Formula & Symmetry & Method & Remark & Net magnetic moment [μB/atom] \\
\hline
B$_{4}$Gd$_{3}$Tl & P$\bar{6}$m2, No. 187 & r²SCAN & - & 2.84 \\
blossite (copper pyrovanadate) & - & r²SCAN & - & 0.00 \\
PtScSi & P$\bar{6}$m2, No. 187 & r²SCAN & - & 0.00 \\
TlCr4VS8 & C2/m & r²SCAN & - & 0.71 \\
GaSc$_{6}$Zn & Fm$\bar{3}$m, No. 225 & r²SCAN & - & 0.36 \\
CaF$_{4}$Pd & I4/mcm, No. 140 & HSE & - & 0.00 \\
B$_{6}$ReTa$_{2}$W & Amm2, No. 38 & GGA-PBE & - & 0.00 \\
AlAs$_{2}$BaLi & I$\bar{4}$m2, No. 119 & r²SCAN & - & 0.00 \\
CeB$_{4}$ (cerium tetraboride) & P4/mbm, No. 127 & GGA-PBE & - & 0.00 \\
Zr2CuHg & Fm-3m & r²SCAN & - & 0.27 \\
B$_{4}$ReTi & P6$_{3}$mc, No. 186 & GGA-PBE & - & 0.00 \\
BaCrF$_{7}$Ti & Cc, No. 9 & r²SCAN & - & 0.00 \\
F$_{6}$FePb & R$\bar{3}$, No. 148 & r²SCAN+U & - & 0.51 \\
LiMn2HS2 & I-4m2 & r²SCAN & - & 0.00 \\
Cl$_{4}$I$_{4}$SiTa & Pm, No. 6 & r²SCAN+rVV10 & - & 0.00 \\
DyLi$_{5}$S$_{4}$ & R$\bar{3}$m, No. 166 & r²SCAN & 4f moments left out & 0.00 \\